DFT results

At the r²SCAN level, RhRuCa2Si2 (space group P-4m2) shows a K_0 of 79 GPa.

At the r²SCAN level, Na3LuSi2O7 (space group P63/m) shows a heat of formation of -2.90 eV atom⁻¹.

According to r²SCAN+U, UGdLiF8 (space group I-4) has a distance between the nearest lithium and fluorine atoms of 1.91 Å, a distance between the nearest gadolinium and fluorine atoms of 2.25 Å and a distance between the nearest uranium and fluorine atoms of 2.28 Å.

At the r²SCAN level, Rh5CoW2 (space group Amm2) shows a stiffness matrix element C44 of 142 GPa, a stiffness matrix element C55 of 120 GPa and a stiffness matrix element C66 of 125 GPa.

At the r²SCAN+rVV10 level, 2H-VS2 (space group P63/mmc) shows an effective hole mass parallel to the ab plane of 1.5 m_0 and a c-axis hole mass m_h,c of 0.78 m_0.

According to r²SCAN, La6RhAg5 (space group Cmmm) has an average interband ε₂ between 800 and 2500 nm of 26.

According to HSE06, Pd4Ba3Sb4 (space group C2/m) has a theoretical energy band gap of 0.00 eV.

At the r²SCAN level, Ag3PtY4 (space group Pmm2) shows a cell volume per atom of 24.0 Å³ per atom.

At the r²SCAN level, SnGaPtCa (space group C2/m) shows a worst-axis ρ_0λ of 24.4 ×10⁻¹⁶ Ω m².

At the r²SCAN level, NiBO3 (space group R-3c) shows an avg. spin mag. moment per Ni (own + induced) of 1 Bohr magnetons.

At the r²SCAN level, tin-119 Mössbauer spectra of Sn4Ag3ScSr2 (space group P-4m2) shows a mean isomer shift δ with respect to CaSnO3 or SnO2 of 2.01 mm/s.

According to r²SCAN, NbTi3Hf (space group P-1) has a Nb–Nb nearest-neighbor distance of 2.69 Å, a Ti–Ti nearest-neighbor distance of 2.74 Å and a distance between the nearest hafnium and titanium atoms of 2.89 Å.